| compound | symmetry | system | theory | result |
|---|---|---|---|---|
| tetragonal TiRu₂Ni | P4/mmm | on the lattice of WRu2Ni | PBEsol | B0 235 GPa |
| Ga4B3N7 | R3 | - | r2SCAN | volume per atom 8.8 Å³/atom |
| trigonal IrNi₃Au₆Al₂ | P3m1 | - | PET-OMat-S (machine-learned potential) | volume per atom 16.3 Å³/atom |
| AuAgF6 | P3 | - | PBEsol | volume per atom 16.7 Å³/atom |